Computed values

Calculations on the (001) facet of gadolinium pyrosilicate (Gd2Si2O7) (P-1) (top layer O, then O and O) with r2SCAN meta-GGA yield a position of filled surface states above the valence band edge of 0.38 eV and a mean of the two principal surface stresses (tension positive) of -0.1 N/m.
Calculations on the (11-20) facet of rubidium hexafluoroantimonate (RbSbF6) (R-3) (top layer F, then F and F) with r2SCAN meta-GGA yield a position of filled surface states above the valence band edge of 0.17 eV and a mean of the two principal surface stresses (tension positive) of 0.1 N/m.
With r2SCAN meta-GGA, we obtain for the In2Sn3S7(100) surface (P21/m) (top layer S, then SnS) a position of filled surface states above the valence band edge of 0.12 eV and a mean of the two principal surface stresses (tension positive) of -0.2 N/m.
Calculations on the KYb(BH4)4(010) surface (C2/c) (top layer 2 H, then 2 H, half a plane of H, 2 B and 2 H) with r2SCAN meta-GGA yield a position of filled surface states above the valence band edge of 0.46 eV and a mean of the two principal surface stresses (tension positive) of 0.1 N/m.
With r2SCAN+rVV10, we obtain for the TlCdBr3(101) surface (Pnma) (top layer Tl, then Br, Tl, Br, Br and Cd) a position of filled surface states above the valence band edge of 0.12 eV, a lowest empty surface level below the bottom of the conduction band of 0.81 eV and a mean of the two principal surface stresses (tension positive) of 0.1 N/m.
Calculations on the (10-2) facet of silver zinc phosphate (AgZnPO4) (P21/c) (top layer O, then ZnO) with r2SCAN meta-GGA yield a position of filled surface states above the valence band edge of 0.27 eV and a mean of the two principal surface stresses (tension positive) of -0.3 N/m.
With r2SCAN meta-GGA, we obtain for the (010) facet of bismuth trifluoride (BiF3) (Pnma) (top layer F, then BiF) a position of filled surface states above the valence band edge of 0.26 eV, a lowest empty surface level below the bottom of the conduction band of 0.21 eV and a mean of the two principal surface stresses (tension positive) of 1.0 N/m.
With r2SCAN meta-GGA, we obtain for the SnSiO3(001) surface (P2/c) (top layer half a plane of O, then O, O and Sn2O) a position of filled surface states above the valence band edge of 0.13 eV, a lowest empty surface level below the bottom of the conduction band of 0.49 eV and a mean of the two principal surface stresses (tension positive) of 0.5 N/m.
With r2SCAN+rVV10, we obtain for the hexagonal sodium bismuthide(10-11) surface (P63/mmc) (top layer Na, then 2 Na) a position of filled surface states above the valence band edge of 0.13 eV and a mean of the two principal surface stresses (tension positive) of 0.2 N/m.
With r2SCAN meta-GGA, we obtain for the (100) surface of CoPSe (Pbca) (ending in PSe over Co) a position of filled surface states above the valence band edge of 0.13 eV, a lowest empty surface level below the bottom of the conduction band of 0.21 eV and a mean of the two principal surface stresses (tension positive) of -0.3 N/m.
Calculations on the (0001) surface of LiBiF6 (R-3) (ending in half a plane of Li over 3 F) with r2SCAN meta-GGA yield a position of filled surface states above the valence band edge of 0.34 eV and a mean of the two principal surface stresses (tension positive) of -0.2 N/m.
With r2SCAN+U, we obtain for the (10-11) facet of rhodochrosite (manganese carbonate) (top layer half a plane of MnO2, then CO) a position of filled surface states above the valence band edge of 0.23 eV, a lowest empty surface level below the bottom of the conduction band of 0.34 eV and a mean of the two principal surface stresses (tension positive) of 0.1 N/m.